clean ruthenium (0001) surface, reaction [C7H5O]* + Ru(tmm)(CO)3 → [C7H5O]Ru(tmm)(CO)2* + CO (Ru(tmm)(CO)3 = tricarbonyl(trimethylenemethane)ruthenium) at a full inhibitor layer of benzaldehyde (bound by benzaldehyde → C7H5O* + ½ H2; 2.5 per nm²), 1.57 nm² supercell / r2SCAN+rVV10 (remark: an unconfirmed saddle) / transition-state Ru–O distance (reacting atoms): 2.83 Å / transition-state Ru–C distance (reacting atoms): 2.87 Å
clean copper (111) surface, reaction [CH3O3S]* + Ru(tmm)(CO)3 → [CH3O3S]Ru(tmm)(CO)2* + CO (Ru(tmm)(CO)3 = tricarbonyl(trimethylenemethane)ruthenium) at a full inhibitor layer of methanesulfonic acid (bound by MeSO3H → CH3SO3* + ½ H2; 5.4 per nm²), 1.48 nm² supercell / r2SCAN+rVV10 (remark: an unconfirmed saddle; the reference layer relaxed to a lower form) / transition-state Ru–O distance (reacting atoms): 2.94 Å / transition-state Ru–C distance (reacting atoms): 2.86 Å
OH-terminated amorphous TiO2 (4.1 OH nm⁻²), reaction Ru(tmm)(CO)3 → Ru(tmm)(CO)2* + CO (Ru(tmm)(CO)3 = tricarbonyl(trimethylenemethane)ruthenium) at a full inhibitor layer of ethanol (bound by EtOH + OH* → C2H5O* + H2O; 4.1 per nm²), less one molecule per cell,, 1.46 nm² supercell / r2SCAN+rVV10 (remark: an unconfirmed saddle; one patch of a glass that a learned potential made) / transition-state Ru–O distance (reacting atoms): 2.96 Å / transition-state Ru–C distance (reacting atoms): 3.05 Å
NH2/NH-terminated amorphous Si3N4 (4.3 NH2/nm², 4.3 NH/nm²), reaction [C5H7O2]* + RuCpEt(CO)2 → [C5H7O2]Ru(C5H5)Et(CO)* + CO (RuCpEt(CO)2 = dicarbonyl(cyclopentadienyl)(ethyl)ruthenium) at a full inhibitor layer of acetylacetone (enol) (bound by Hacac + NH2* → C5H7O2* + NH3; 3.4 per nm²), less one molecule per cell,, 1.16 nm² supercell / r2SCAN+rVV10 (remark: an unconfirmed saddle; one patch of a glass that a learned potential made; the slab has a lower form) / transition-state Ru–O distance (reacting atoms): 2.71 Å / transition-state Ru–C distance (reacting atoms): 2.51 Å
OH-terminated amorphous SiO2 (4.1 OH nm⁻²), reaction [C11H19O2]* + Ru(tmm)(CO)3 → [C11H19O2]Ru(tmm)(CO)2* + CO (Ru(tmm)(CO)3 = tricarbonyl(trimethylenemethane)ruthenium) at a full inhibitor layer of 2,2,6,6-tetramethyl-3,5-heptanedione (enol) (bound by Hthd + OH* → C11H19O2* + H2O; 1.4 per nm²), 1.45 nm² supercell / r2SCAN+rVV10 (remark: an unconfirmed saddle; one patch of a glass that a learned potential made; the reference layer relaxed to a lower form; the slab has a lower form) / transition-state Ru–O distance (reacting atoms): 2.60 Å / transition-state Ru–C distance (reacting atoms): 2.66 Å
pristine TiN(100), reaction [C4H7O]* + Ru(dmbd)(CO)3 → [C4H7O]Ru(dmbd)(CO)2* + CO (Ru(dmbd)(CO)3 = tricarbonyl(2,3-dimethylbutadiene)ruthenium) at a full inhibitor layer of butanal (bound by butanal → C4H7O* + ½ H2; 5.6 per nm²), 1.78 nm² supercell / r2SCAN+rVV10 (remark: a spectator ligand has slipped on or left its metal) / transition-state Ru–O distance (reacting atoms): 2.37 Å / transition-state Ru–C distance (reacting atoms): 3.16 Å